DFT results

Formula; Case; Functional; Remark; Result
gas-phase reaction SrEt2 → SrHEt + C2H4; -; ωB97M-V//PBE0-D3(BJ); not checked against measurements; "reaction enthalpy at 298 K 86.1 kJ/mol; Gibbs energy of reaction at 298 K and 1 bar 42 kJ/mol; Gibbs energy of reaction at 500 K and 1 bar 10 kJ/mol; Gibbs energy of reaction at 700 K and 1 bar -22 kJ/mol"
gas-phase reaction Bi(OEt)3 + H2O → Bi(OH)(OEt)2 + EtOH; -; ωB97M(2)//PBE0-D3(BJ); not checked against measurements; reaction enthalpy at 298 K 4.3 kJ/mol
the gas-phase reaction SeH(NiPr2) → Se + HNiPr2; -; ωB97M-V//PBE0-D3(BJ); not checked against measurements; "reaction enthalpy at 298 K 107.8 kJ/mol; Gibbs energy of reaction at 298 K and 1 bar 67 kJ/mol; Gibbs energy of reaction at 500 K and 1 bar 40 kJ/mol; Gibbs energy of reaction at 700 K and 1 bar 12 kJ/mol"
gas-phase reaction Mo(OMe)6 + NH3 → Mo(NH2)(OMe)5 + MeOH; -; ωB97M(2)//PBE0-D3(BJ); not checked against measurements; reaction enthalpy at 298 K 49.6 kJ/mol
the gas-phase oxygen transfer Pt(CH3)2 + N2O → PtO(CH3)2 + N2; -; CCSD(T)//ωB97X-D3(BJ); the same calculation in ωB97M-V missed its lab check on transition metals' reaction enthalpies; reaction enthalpy at 298 K -118.4 kJ/mol
gas-phase reaction TiCp2Me2 + H2O → TiCp2Me(OH) + CH4; -; r²SCAN-D4//PBE0-D3(BJ); not checked against measurements; reaction enthalpy at 298 K -150.1 kJ/mol
gas-phase reaction SiH2F2 → SiF2 + H2; -; r²SCAN+rVV10//PBE0-D3(BJ); not checked against measurements; reaction enthalpy at 298 K 155.1 kJ/mol
the gas-phase reaction Ru(cymene) + Si(OH)4 → RuH(OSi(OH)3)(cymene); "second reactant: a molecular model of a silanol, in a model with no Si-H; surface modeled: silica; cymene: p-cymene"; PW6B95-D3(BJ)//ωB97X-D3(BJ) (ωB97X-V for some structures); not checked against measurements; reaction enthalpy at 298 K -180.1 kJ/mol
gas-phase reaction HfCpCl3 + SiF(OSiH3)3 → HfCl3F + Si(OSiH3)3(cyclo[CHCHCHCHCH]); "second reactant: a molecular model of a fluoride; surface modeled: silica"; PBE0-D3(BJ)//ωB97X-D3(BJ); not checked against measurements; reaction enthalpy at 298 K 111.8 kJ/mol
the gas-phase abstraction Zn(C2H5)2 + OH → Zn(C2H4)(C2H5) + H2O; -; ωB97M-V//ωB97X-D3(BJ); -; "reaction enthalpy at 298 K -100.8 kJ/mol; Gibbs energy of reaction at 100 °C and 1 bar -103.8 kJ/mol; Gibbs energy of reaction at 200 °C and 1 bar -104.8 kJ/mol; Gibbs energy of reaction at 300 °C and 1 bar -105.9 kJ/mol; Gibbs energy of reaction at 400 °C and 1 bar -107.0 kJ/mol"
gas-phase reaction Si(NMe2)4 + HF → SiF(NMe2)3 + HNMe2; -; PBE0-D3(BJ); not checked against measurements; "reaction enthalpy at 298 K -86.7 kJ/mol; reaction entropy at 298 K and 1 bar 54 J/(mol K)"
gas-phase reaction MoCp2Cl2 → MoCp2Cl + Cl; -; CCSD(T)//PBE0-D3(BJ); not checked against measurements; reaction enthalpy at 298 K 283.9 kJ/mol
gas-phase reaction PdCp(allyl) + H2 → PdCpH + propene; -; CCSD(T)//PBE0-D3(BJ); not checked against measurements; reaction enthalpy at 298 K 133.9 kJ/mol
gas-phase reaction SiCl3OCH(CH2N(CH3)2)(CH3) → CH3CHCHN(CH3)CH3 + SiCl3OH; -; optB88-vdW//PBE0-D3(BJ); not checked against measurements; reaction enthalpy at 298 K 44.6 kJ/mol
gas-phase reaction CH3C(CH2)NH2 → CH2CCH2 + NH3; -; ωB97M-V//PBE0-D3(BJ); not checked against measurements; reaction enthalpy at 298 K 129.7 kJ/mol
gas-phase reaction BMe2(NMe2) → BHMe2 + MeN=CH2; -; ωB97M-V//PBE0-D3(BJ); not checked against measurements; "reaction enthalpy at 298 K 228.0 kJ/mol; Gibbs energy of reaction at 298 K and 1 bar 175 kJ/mol; Gibbs energy of reaction at 500 K and 1 bar 139 kJ/mol; Gibbs energy of reaction at 700 K and 1 bar 103 kJ/mol"